{"formula": "rock-salt MgO with 4 Be for Mg in 16 formula units", "case": "one quasi-random cell, (111) film at +1% biaxial strain, space group P1, pseudocubic axes a ≤ b ≤ c", "xc": "PBEsol on r2SCAN+rVV10 geometries", "remark": "not checked against measurements; for one orientation of the dopants", "mean Born effective charge Z*aa of Be [e]": 1.84, "bb component of the Born effective charge tensor averaged over Be sites [e]": 1.86, "⟨Z*cc⟩ of Be [e]": 1.80, "mean Born effective charge Z*aa of Mg [e]": 1.98, "bb component of the Born effective charge tensor averaged over Mg sites [e]": 1.98, "⟨Z*cc⟩ of Mg [e]": 1.99}
{"formula": "Be-doped rock-salt MgO (2 Be replacing Mg in 16 formula units)", "case": "one quasi-random cell, (001) film clamped to the lattice of NbN, space group P1, pseudocubic axes a ≤ b", "xc": "PBEsol on r2SCAN+rVV10 geometries", "remark": "not checked against measurements", "mean Born effective charge Z*aa of Be [e]": 1.81, "bb component of the Born effective charge tensor averaged over Be sites [e]": 1.80, "⟨Z*cc⟩ of Be [e]": 1.88, "mean Born effective charge Z*aa of Mg [e]": 2.01, "bb component of the Born effective charge tensor averaged over Mg sites [e]": 2.00, "⟨Z*cc⟩ of Mg [e]": 1.94}
{"formula": "Be-doped rock-salt MgO (4 Be replacing Mg in 16 formula units)", "case": "one quasi-random cell, (001) film clamped to the lattice of TiN, space group P1, pseudocubic axes a ≤ b", "xc": "PBEsol on r2SCAN+rVV10 geometries", "remark": "not checked against measurements", "mean Born effective charge Z*aa of Be [e]": 1.82, "bb component of the Born effective charge tensor averaged over Be sites [e]": 1.85, "⟨Z*cc⟩ of Be [e]": 1.83, "mean Born effective charge Z*aa of Mg [e]": 1.99, "bb component of the Born effective charge tensor averaged over Mg sites [e]": 1.99, "⟨Z*cc⟩ of Mg [e]": 1.97}